Computed values

crystal & system & method & remark & decimal logarithm of the equilibrium constant K at 25 °C \\
\hline
complexation of aqueous [TaO(OH)3(H2O)2] by C5H9NO2 to form [Ta(C5H9NO2)(OH)5] with loss of H2O & ligand, in any protonation state: L-prolinate & r2SCAN-D4/SMD//B3LYP-D4 with no outer waters & not checked against measurements, and ωB97M-V/SMD's mean absolute error on binding constants is 9.3 log units & 3.4 \\